Simulation summary

When the (1 0 0) surface of Ag$_2$Si$_2$Yb [I4/mmm, No. 139] (8.3 Å thick) is calculated with DFT-PBEsol, the surface formation energy is 1.35 J m⁻².
We ran PET-OMat-S+D3(BJ) (machine-learned potential) on a substitutional Pb impurity at the Sb site (PbSb) (site 4 of 4) in Sb$_4$Te$_3$ [C2/m, No. 12] (1 out of 24) and found that its energy of substitution is -0.60 eV.
We ran MACE-MPA-0 (machine-learned potential) on a neutral scandium vacancy defect in AlMnS4Sc [No. 74] (28-atom cell, chemical potentials of the pure elements) and found that its formation energy E$_f$ is 5.31 eV.
We ran MACE-MPA-0 (machine-learned potential) on the (1 0 0) surface of CGe$_2$Mo$_2$Y$_2$ [C2/m, No. 12] (9.2 Å thick) and found that its surface formation energy is 2.34 J m⁻².
When Ge$_3$Ni$_2$Pd$_2$Ru$_4$Si$_5$ [Cm, No. 8] is calculated with GAM (remark: doubtful: it includes the strain energy of another functional's geometry), the E$_{form}$ is -0.49 eV per atom.
When a neutral Cu-on-Al antisite defect (CuAl) in AlCuZr [P$\bar{6}$m2, No. 187] (36 atoms/cell) is calculated with DFT-r2SCAN, the density of states within about 0.4 eV of the Fermi energy is 0.632 states/eV per atom.
When Au$_2$Mg$_4$Sn [R$\bar{3}$m, No. 166] is calculated with PET-MAD-S 1.6 (machine-learned potential) (remark: without LO-TO splitting), the top zone-centre optical mode is 273 cm-1.
When sodium metagallate [I$\bar{4}$2d, No. 122] is calculated with DFT-r2SCAN, the absorption edge at α = 10 μm⁻¹ is 4.508 eV, the reflectivity at 589 nm is 7.446 %, the refractive index at 589 nm is 1.751, the absorption index k at 589 nm is 0.000, the refractive index at 193 nm is 1.650 and the absorption index k at 193 nm is 0.610.
When GaMg [Cmcm, No. 63] is calculated with vdW-DF-cx, the density of states within about 0.4 eV of the Fermi energy is 0.295 states/eV per atom.
We ran DFT-PBEsol on a neutral Cs vacancy (VCs) (18-fold site) in As$_2$Cs$_3$Li$_3$ [R$\bar{3}$m, No. 166] (32-atom supercell, elemental reference states) and found that its formation energy E$_f$ is 1.63 eV.
When the (1 0 0) surface of uranium boron carbide [Cmcm, No. 63] (5.4 Å thick) is calculated with DFT-HSE06 (remark: doubtful: it includes the strain energy of another functional's geometry), the surface formation energy is 2.96 J m⁻².
When the (001) surface of W6Mo [I4/mmm] (11.0 Å film) is calculated with MS-PBEl, the density of states within about 0.2 eV of the Fermi energy is 0.826 states/eV per atom.
When the (110) surface of Cd4S3Se [Pmn21] (10.9 Å film) is calculated with MACE-MPA-0 (machine-learned potential), the surface formation energy is 0.28 J m⁻².
We ran r²SCAN+rVV10 on In$_2$MnO$_6$Zn [R3, No. 146] and found that its maximum spin magnetic moment on a single atom is 2.665 Bohr magnetons.
When V$_5$W$_4$ [I4/mmm, No. 139] is calculated with PET-MAD-S 1.6 (machine-learned potential), the atomic volume is 14.6 Å3/atom.
We ran MACE-MPA-0 (machine-learned potential) on Fe$_5$Ti$_4$Zr [P4/mmm, No. 123] and found that its lowest q = 0 optical phonon frequency ν$_{opt}$ (minus sign if imaginary) is 63.68 cm-1.
When AlFeHfRh [F$\bar{4}$3m, No. 216] is calculated with DFT (LDA) (remark: doubtful: it includes the strain energy of another functional's geometry), the E$_{form}$ is -0.78 eV per atom.
We ran r²SCAN+D3(BJ) on a substitutional Rb impurity at the Ba site (RbBa) in Ba$_2$InO$_6$Os [Fm$\bar{3}$m, No. 225] (1 out of 6) (remark: not the ground state) and found that its total spin moment per cell is 8 Bohr magnetons and its maximum spin magnetic moment on a single atom is 1.479 Bohr magnetons.
When Bi$_4$Pt$_2$Rh [C2/m, No. 12] is calculated with DFT-r2SCAN, the density of states within about 0.4 eV of the Fermi energy is 0.470 states/eV per atom.
When a neutral Fe-on-Rh antisite defect (FeRh) (site 4 of 5) in FeMoRh$_{14}$ [P4/mmm, No. 123] (32 atoms/cell) is calculated with DFT-r2SCAN (remark: doubtful), the density of states within about 0.4 eV of the Fermi energy is 1.109 states/eV per atom, the electron spin polarization in an energy window around E$_F$ is 1.02 %, the total spin moment per cell is 9.51 Bohr magnetons and the maximum spin magnetic moment on a single atom is 3.396 Bohr magnetons.
When a neutral Au vacancy (VAu) in AgAuK$_2$O$_4$ [Amm2, No. 38] (32-atom supercell, elemental reference states) is calculated with DFT-PBEsol, the formation energy E$_f$ is 4.35 eV.
We ran DFT-r2SCAN on the (010) surface of Sr2Ir2CuSi3 [Amm2] (8.4 Å film) and found that its WF is 3.49 eV.
When the (10$\bar{1}$0) surface of CuMg$_5$ [P$\bar{6}$2m, No. 189] (4.6 Å thick) is calculated with DFT-PBEsol, the WF is 3.52 eV.
When a neutral native Th interstitial (Th$_{\mathrm{i}}$) in CaRb$_2$Se$_4$Th [P2/m, No. 10] (32 atoms/cell) is calculated with DFT-r2SCAN (remark: doubtful: the moment doesn't fit the electron count, so bands are partly filled on this k-mesh), the total spin moment per cell is 1.891 Bohr magnetons and the maximum spin magnetic moment on a single atom is 0.247 Bohr magnetons.